First-principles data

DFT-PBEsol run on MgHfZn₂ [Fm3̄m], with the lattice vectors of MgTiZn₂ finished: electron-phonon coupling strength λ = 0.174, electron mean free path λ (300 K) = 17.91 nm
PET-OMAD-S (machine-learned potential) run on In₄PSb₃ [R3m] finished: Hill shear modulus = 20.51 GPa, VRH Young's modulus = 53.46 GPa, C11 = 75.93 GPa, C12 = 30.37 GPa, C13 = 27.86 GPa, C33 = 83.84 GPa
TM run on Ir finished: density of states within about 0.2 eV of the Fermi energy = 0.899 states/eV per atom, average band velocity magnitude at E_F = 7.979 10⁵ m/s
DFT-HSE06 run on NaZn₂AlS₄ [I4̄2m] finished: lowest zone-centre optic mode frequency (negative when imaginary) = 95.46 cm⁻¹
r²SCAN+D3(BJ)+SOC run on Zr4CuSnC2 [P-6m2] finished: mean atomic volume = 17 Å³/atom
rev-vdW-DF2 run on GeSi₅ [I4̄m2], under uniaxial strain of -2.4% in the [001] direction finished: mean atomic volume = 21 Å³/atom
PBEsol+SOC run on NbCuNi₆ [Cmmm] (remark: doubtful: it includes the strain energy of another functional's geometry) finished: alloy formation enthalpy from the I4/mmm parent compounds NbNi₃ and CuNi₃ = 40.78 meV atom⁻¹
mBEEF run on SrVNO₂ [Ima2] finished: mean atomic volume = 12 Å³/atom